Simulation summary

an O vacancy near the interface of amorphous Al2O3 on SnO(001), 2.6 Å into the amorphous Al2O3 from interface 2, at a site bonded to 3 Al | HISS (remark: one site in one model; shallow levels aren't counted; a lower structure may be missing) | stable charge with the Fermi level at the VBM of SnO 2 e | stable charge with the Fermi level at the CBM of SnO 0.00 e